r2SCAN with HSE06 band edges gives a substitutional Bi impurity at the Ge site in alpha-quartz GeO₂ (P3₁21, #152) (remark: this method missed its lab check on levels) a zero phonon line (hole capture at charge -1) of 3.05 eV.
r2SCAN with HSE06 band edges predicts that a substitutional Au impurity at the Sc site in monoclinic Al₇N₈Sc (Cm, #8) (ordered alloy) has a zero phonon line (electron capture at charge 0) of 2.89 eV, a relaxation energy (electron capture at charge 0) of 0.49 eV, a mean phonon energy (electron capture at charge 0) of 81 meV, a classical barrier to nonradiative capture (electron capture at charge 0) of 2.96 eV and an emission width at 300 K (electron capture at charge 0) of 0.49 eV.
r2SCAN with HSE06 band edges predicts that a substitutional Rh impurity at the Zn site in zinc blende SZn has a zero phonon line (hole capture at charge -1) of 2.39 eV, a relaxation energy (hole capture at charge -1) of 0.42 eV, a mean phonon energy (hole capture at charge -1) of 25 meV, a lower bound on the Huang Rhys factor (hole capture at charge -1) of 16.9, a classical barrier to nonradiative capture (hole capture at charge -1) of 2.34 eV and an emission width at 300 K (hole capture at charge -1) of 0.36 eV.
HSE06 gives a substitutional Sr impurity at the Al site in cubic Al₄AsSb₃ (P4̄3m, #215) (ordered alloy) (remark: not checked against measurements) a zero phonon line (electron capture at charge 0) of 1.01 eV, a relaxation energy (electron capture at charge 0) of 0.22 eV, a mean phonon energy (electron capture at charge 0) of 21 meV, a classical barrier to nonradiative capture (electron capture at charge 0) of 0.73 eV, an emission peak if radiative (electron capture at charge 0) of 0.79 eV and an emission width at 300 K (electron capture at charge 0) of 0.26 eV.
DD-RSH-CAM predicts that Ag on Si's site in ZrSiO4 (I41/amd) has a zero phonon line (electron capture at charge -1) of 4.66 eV, a relaxation energy (electron capture at charge -1) of 1.02 eV, a mean phonon energy (electron capture at charge -1) of 88 meV, a lower bound on the Huang Rhys factor (electron capture at charge -1) of 11.6, a classical barrier to nonradiative capture (electron capture at charge -1) of 3.26 eV and an emission peak if radiative (electron capture at charge -1) of 3.64 eV.
r2SCAN with HSE06 band edges predicts that a substitutional W impurity at the Ga site in luzonite AlAs₄Ga₃ (P4̄3m, #215) (ordered alloy) has a zero phonon line (hole capture at charge 0) of 0.98 eV, a relaxation energy (hole capture at charge 0) of 0.06 eV and an emission width at 300 K (hole capture at charge 0) of 0.13 eV.
DD-RSH-CAM gives a substitutional Si impurity at the P site in cubic Al₃GaP₄ (P4̄3m, #215) (ordered alloy) (remark: this method missed its lab check on levels) a zero phonon line (electron capture at charge 0) of 1.72 eV, a relaxation energy (electron capture at charge 0) of 0.33 eV, a mean phonon energy (electron capture at charge 0) of 44 meV, a lower bound on the Huang Rhys factor (electron capture at charge 0) of 7.7, a classical barrier to nonradiative capture (electron capture at charge 0) of 1.42 eV and an emission peak if radiative (electron capture at charge 0) of 1.38 eV.
r2SCAN with HSE06 band edges gives a substitutional Mn impurity at the Al site in tetragonal AlInP₂ (P4̄m2, #115) (remark: this method missed its lab check on levels) a zero phonon line (electron capture at charge 0) of 1.63 eV, a relaxation energy (electron capture at charge 0) of 0.25 eV, a mean phonon energy (electron capture at charge 0) of 33 meV, a lower bound on the Huang Rhys factor (electron capture at charge 0) of 7.4, a classical barrier to nonradiative capture (electron capture at charge 0) of 1.93 eV and an emission width at 300 K (electron capture at charge 0) of 0.28 eV.
HSE06 gives a substitutional vanadium impurity at the As site in alpha-As₂Te₃ (C2/m, #12) (at the 4i position with 6 Te nearest neighbours at 2.87 Å on average) (remark: this method missed its lab check on levels) a zero phonon line (hole capture at charge -1) of 0.37 eV, a relaxation energy (hole capture at charge -1) of 0.10 eV, an emission peak if radiative (hole capture at charge -1) of 0.26 eV and an emission width at 300 K (hole capture at charge -1) of 0.17 eV.
HSE06 predicts that Li on Al's site in InAl3P4 (P-43m) (an ordered alloy) has a zero phonon line (electron capture at charge -1) of 1.58 eV, a relaxation energy (electron capture at charge -1) of 0.32 eV, a mean phonon energy (electron capture at charge -1) of 37 meV, a lower bound on the Huang Rhys factor (electron capture at charge -1) of 8.8, a classical barrier to nonradiative capture (electron capture at charge -1) of 1.24 eV and an emission peak if radiative (electron capture at charge -1) of 1.26 eV.
DD-RSH-CAM gives a substitutional Bi impurity at the Cd site in zinc blende CdS (F4̄3m, #216) a zero phonon line (electron capture at charge +2) of 2.32 eV, a relaxation energy (electron capture at charge +2) of 0.43 eV, a mean phonon energy (electron capture at charge +2) of 35 meV, a lower bound on the Huang Rhys factor (electron capture at charge +2) of 12.3, a classical barrier to nonradiative capture (electron capture at charge +2) of 2.07 eV and an emission peak if radiative (electron capture at charge +2) of 1.89 eV.
r2SCAN with HSE06 band edges + a polaron self-interaction correction predicts that a substitutional Sr impurity at the Hf site in zircon-type HfO₄Si (remark: a charge may not be stable) has a zero phonon line (electron capture at charge -1) of 5.88 eV, a relaxation energy (electron capture at charge -1) of 1.18 eV, a mean phonon energy (electron capture at charge -1) of 77 meV, a lower bound on the Huang Rhys factor (electron capture at charge -1) of 15.2, a classical barrier to nonradiative capture (electron capture at charge -1) of 4.68 eV and an emission width at 300 K (electron capture at charge -1) of 0.75 eV.
HSE06 predicts that Pd at an interstitial site in cuprite (Cu₂O) (remark: a lower state may be missing; this method missed its lab check on levels) has a zero phonon line (electron capture at charge +1) of 1.59 eV, a relaxation energy (electron capture at charge +1) of 0.07 eV, an emission peak if radiative (electron capture at charge +1) of 1.52 eV and an emission width at 300 K (electron capture at charge +1) of 0.14 eV.
r2SCAN with HSE06 band edges predicts that interstitial Cu in rhombohedral LaAlO3 (R-3c) (remark: a lower state may be missing) has a zero phonon line (electron capture at charge +2) of 2.98 eV, a relaxation energy (electron capture at charge +2) of 1.15 eV, a mean phonon energy (electron capture at charge +2) of 75 meV, a classical barrier to nonradiative capture (electron capture at charge +2) of 0.73 eV and an emission width at 300 K (electron capture at charge +2) of 0.73 eV.
r2SCAN+rVV10 with HSE06 band edges gives a substitutional Sn impurity at the Zn site in tetragonal MgSe₂Zn (P4̄m2, #115) (ordered alloy) a zero phonon line (hole capture at charge 0) of 1.60 eV, a relaxation energy (hole capture at charge 0) of 0.41 eV, a mean phonon energy (hole capture at charge 0) of 23 meV, a lower bound on the Huang Rhys factor (hole capture at charge 0) of 17.8, a classical barrier to nonradiative capture (hole capture at charge 0) of 0.87 eV and an emission width at 300 K (hole capture at charge 0) of 0.35 eV.
HSE06 gives interstitial Cu in h-BN (P63/mmc) (remark: a lower state may be missing; a charge may not be stable; this method missed its lab check on levels) a zero phonon line (hole capture at charge 0) of 4.36 eV, a relaxation energy (hole capture at charge 0) of 1.21 eV, a mean phonon energy (hole capture at charge 0) of 89 meV, a classical barrier to nonradiative capture (hole capture at charge 0) of 2.06 eV, an emission peak if radiative (hole capture at charge 0) of 3.16 eV and an emission width at 300 K (hole capture at charge 0) of 0.80 eV.
DD-RSH-CAM predicts that a substitutional In impurity at the Cd site in cubic CdMg₃Te₄ (P4̄3m, #215) (ordered alloy) (remark: a charge may not be stable; this method missed its lab check on levels) has a zero phonon line (hole capture at charge 0) of 2.59 eV, a relaxation energy (hole capture at charge 0) of 0.54 eV, a mean phonon energy (hole capture at charge 0) of 18 meV, a lower bound on the Huang Rhys factor (hole capture at charge 0) of 29.5, a classical barrier to nonradiative capture (hole capture at charge 0) of 1.92 eV and an emission peak if radiative (hole capture at charge 0) of 2.04 eV.
DD-RSH-CAM predicts that Ba on Y's site in YAG (Y3Al5O12) (Ia-3d) (remark: a lower state may be missing; this method missed its lab check on levels) has a zero phonon line (electron capture at charge 0) of 5.74 eV, a relaxation energy (electron capture at charge 0) of 1.35 eV, a mean phonon energy (electron capture at charge 0) of 67 meV, a lower bound on the Huang Rhys factor (electron capture at charge 0) of 20.3, a classical barrier to nonradiative capture (electron capture at charge 0) of 3.55 eV and an emission peak if radiative (electron capture at charge 0) of 4.39 eV.
r2SCAN with HSE06 band edges predicts that a substitutional C impurity at the Zn site in cubic S₃SeZn₄ (P4̄3m, #215) (ordered alloy) (remark: a charge may not be stable) has a zero phonon line (hole capture at charge 0) of 1.54 eV.
HSE06 gives a substitutional Bi impurity at the Se site in α-GeSe (remark: may be too deep; a charge may not be stable; not checked against measurements) a zero phonon line (electron capture at charge 0) of 0.95 eV, a relaxation energy (electron capture at charge 0) of 0.20 eV, a mean phonon energy (electron capture at charge 0) of 15 meV, a lower bound on the Huang Rhys factor (electron capture at charge 0) of 13.3, a classical barrier to nonradiative capture (electron capture at charge 0) of 0.72 eV and an emission peak if radiative (electron capture at charge 0) of 0.75 eV.
r2SCAN+rVV10 with HSE06 band edges gives a substitutional Gd impurity at the Mo site in α-MoTe₂ (remark: the carriers may be the host's own; this method missed its lab check on levels) a zero phonon line (electron capture at charge 0) of 0.72 eV, a relaxation energy (electron capture at charge 0) of 0.08 eV and an emission width at 300 K (electron capture at charge 0) of 0.15 eV.
r2SCAN with HSE06 band edges + a polaron self-interaction correction predicts that a substitutional Hf impurity at the Ga site in cubic AlGa₃P₄ (P4̄3m, #215) (ordered alloy) (remark: this method missed its lab check on levels) has a zero phonon line (hole capture at charge 0) of 1.55 eV, a relaxation energy (hole capture at charge 0) of 0.09 eV and an emission width at 300 K (hole capture at charge 0) of 0.16 eV.
HSE06 predicts that Ag at an interstitial site in ferroelectric LiO₃Ta (R3c, #161) (remark: a lower state may be missing; a less sure level; a charge may not be stable; the guest may have taken a host atom's site; this method missed its lab check on levels) has a zero phonon line (electron capture at charge +2) of 3.82 eV, a relaxation energy (electron capture at charge +2) of 1.41 eV, a mean phonon energy (electron capture at charge +2) of 57 meV, a lower bound on the Huang Rhys factor (electron capture at charge +2) of 24.6, a classical barrier to nonradiative capture (electron capture at charge +2) of 1.04 eV and an emission peak if radiative (electron capture at charge +2) of 2.42 eV.
DD-RSH-CAM gives a substitutional K impurity at the Zr site in HfO₄Zr (P1̄, #2) (ordered alloy) (remark: a charge may not be stable) a zero phonon line (electron capture at charge -2) of 4.14 eV, a relaxation energy (electron capture at charge -2) of 1.65 eV, a mean phonon energy (electron capture at charge -2) of 65 meV, a lower bound on the Huang Rhys factor (electron capture at charge -2) of 25.5, a classical barrier to nonradiative capture (electron capture at charge -2) of 0.94 eV and an emission peak if radiative (electron capture at charge -2) of 2.49 eV.
r2SCAN with HSE06 band edges gives a substitutional Ti impurity at the Zn site in cubic MgSe₄Zn₃ (P4̄3m, #215) (ordered alloy) (remark: this method missed its lab check on levels) a zero phonon line (hole capture at charge 0) of 1.71 eV, a relaxation energy (hole capture at charge 0) of 0.36 eV, a mean phonon energy (hole capture at charge 0) of 26 meV, a lower bound on the Huang Rhys factor (hole capture at charge 0) of 14.2, a classical barrier to nonradiative capture (hole capture at charge 0) of 1.25 eV and an emission width at 300 K (hole capture at charge 0) of 0.34 eV.
DD-RSH-CAM predicts that B at an interstitial site in cubic AlAs₈Ga₇ (F4̄3m, #216) (ordered alloy) (remark: a lower state may be missing; a charge may not be stable; this method missed its lab check on levels) has a zero phonon line (hole capture at charge 0) of 1.18 eV and a relaxation energy (hole capture at charge 0) of 0.72 eV.
r2SCAN with HSE06 band edges + a polaron self-interaction correction gives a substitutional Er impurity at the Pb site in rhombohedral O₆Pb₂TiZr (R3m, #160) (Wyckoff 3a site, 9-fold coordinated by O, mean neighbour distance 2.77 Å) (remark: this method missed its lab check on levels) a zero phonon line (hole capture at charge 0) of 3.33 eV, a relaxation energy (hole capture at charge 0) of 0.75 eV, a mean phonon energy (hole capture at charge 0) of 77 meV, a lower bound on the Huang Rhys factor (hole capture at charge 0) of 9.8, a classical barrier to nonradiative capture (hole capture at charge 0) of 2.20 eV and an emission width at 300 K (hole capture at charge 0) of 0.60 eV.
r2SCAN+rVV10 with HSE06 band edges predicts that a substitutional Ta impurity at the Ga site in tetragonal AlGaSb₂ (P4̄m2, #115) (ordered alloy) has a zero phonon line (electron capture at charge +1) of 0.80 eV, a relaxation energy (electron capture at charge +1) of 0.07 eV and an emission width at 300 K (electron capture at charge +1) of 0.14 eV.
r2SCAN+rVV10 with HSE06 band edges gives a substitutional Fe impurity at the Bi site in α-Bi₂Te₃ (remark: not converged with the cell's size; this method missed its lab check on levels) a zero phonon line (electron capture at charge 0) of 0.44 eV, a relaxation energy (electron capture at charge 0) of 0.18 eV, a mean phonon energy (electron capture at charge 0) of 10 meV, a lower bound on the Huang Rhys factor (electron capture at charge 0) of 18.1, a classical barrier to nonradiative capture (electron capture at charge 0) of 0.09 eV and an emission width at 300 K (electron capture at charge 0) of 0.23 eV.
HSE06 gives interstitial Pd in α-Ga2O3 (R-3c) (remark: a lower state may be missing; this method missed its lab check on levels) a zero phonon line (electron capture at charge +3) of 2.68 eV, a relaxation energy (electron capture at charge +3) of 1.41 eV, a mean phonon energy (electron capture at charge +3) of 76 meV, a lower bound on the Huang Rhys factor (electron capture at charge +3) of 18.6, a classical barrier to nonradiative capture (electron capture at charge +3) of 0.29 eV and an emission peak if radiative (electron capture at charge +3) of 1.27 eV.
HSE06 predicts that B at an interstitial site in monoclinic Al₃N₄Y (Cm, #8) (ordered alloy) (remark: a lower state may be missing; the guest may have taken a host atom's site; a charge may not be stable; this method missed its lab check on levels) has a zero phonon line (hole capture at charge +2) of 2.53 eV, a relaxation energy (hole capture at charge +2) of 0.78 eV, a mean phonon energy (hole capture at charge +2) of 64 meV, a lower bound on the Huang Rhys factor (hole capture at charge +2) of 12.2, a classical barrier to nonradiative capture (hole capture at charge +2) of 0.99 eV and an emission peak if radiative (hole capture at charge +2) of 1.76 eV.
DD-RSH-CAM gives a substitutional Re impurity at the Ce site in ceria (CeO₂) a zero phonon line (hole capture at charge +2) of 2.70 eV, a relaxation energy (hole capture at charge +2) of 1.09 eV, a mean phonon energy (hole capture at charge +2) of 80 meV, a classical barrier to nonradiative capture (hole capture at charge +2) of 0.60 eV, an emission peak if radiative (hole capture at charge +2) of 1.61 eV and an emission width at 300 K (hole capture at charge +2) of 0.73 eV.